GaB3P4 in P-43m was studied in revPBE+D3(BJ), where its effective mass of electrons equals 0.22 m₀. Li<sub>8</sub>S<sub>3</sub>O in Pm-3m ((001)-plane biaxial strain: +0.75%) was studied in PBEsol+D3(BJ), where its effective mass of electrons equals 0.51 m₀. Na2TaNbSe6 in R3 was studied in GGA-PBE, where its effective mass of electrons equals 0.47 m₀. Within GGA-PBEsol, Hf<sub>2</sub>SnO<sub>6</sub> in P-3m1 (at 10 GPa) is found to have an effective mass of electrons of 0.63 m₀. Within MS2, Sr<sub>2</sub>TiPbO<sub>6</sub> in Amm2 (at 12 GPa) is found to have an effective mass of electrons of 0.26 m₀. Within LDA, Al<sub>6</sub>Sb<sub>5</sub>As in Pm (-1.5% [100] uniaxial strain) is found to have an effective mass of electrons of 0.14 m₀. GaAlAsSb in P3m1 was studied in rSCAN, where its effective mass of electrons equals 0.15 m₀. Within mBJ, Si<sub>3</sub>CO<sub>8</sub> in P1 is found to have an effective mass of electrons of 0.73 m₀. Within GGA-PBE, a sheet of LiGaBr4 (remark: doubtful) is found to have an effective mass of electrons of 0.66 m₀. Within r²SCAN+D3(BJ), P4S5 in P21/m (-0.75% uniaxial strain along [001]) (remark: doubtful) is found to have an effective mass of electrons of 0.89 m₀. Within PBE+D3(BJ), ordered W<sub>0.5</sub>Mo<sub>0.5</sub>SSe in P-6m2 (+1.5% strain along [1-100], no Poisson relaxation) is found to have an effective mass of electrons of 0.42 m₀. Ag<sub>2</sub>PbSnSe<sub>4</sub> in I-4 (shear strain of +2.25% between the [110] and [001] directions) was studied in PBE+D3(BJ) (remark: doubtful), where its effective mass of electrons equals 0.43 m₀. Within LDA, PbCd<sub>5</sub>S<sub>2</sub>Se<sub>4</sub> in Cm (+1.5% strain along [010], no Poisson relaxation) is found to have an effective mass of electrons of 0.18 m₀. Within PBEsol+D3(BJ), CaH<sub>2</sub>O<sub>2</sub> in P-3m1 is found to have an effective mass of electrons of 0.47 m₀. PbPS<sub>3</sub> in P2<sub>1</sub>/c (using the PbPSe<sub>3</sub> cell parameters) was studied in mBJ, where its effective mass of electrons equals 0.78 m₀. Within GGA-PBE, ordered Hg<sub>0.5</sub>Zn<sub>0.5</sub>S in P2 (-2.4% [001] uniaxial strain) is found to have an effective mass of electrons of 0.13 m₀.